Calculated properties

Formula & System & Functional & Remark & Charge-state transition level (1-/1+) under the CBM [eV] \\
\hline
fluorine incorporated in place of oxygen in a low-density amorphous InGaZnO$_{4}$ network (mass density 4.75 g/cm³) & on O site, pre-defect bond distances to Ga/Zn/Zn = 1.80/1.91/2.10 Å & HSE06 hybrid DFT & a learned potential made the glass; not checked against measurements; one site in one model & -0.45 \\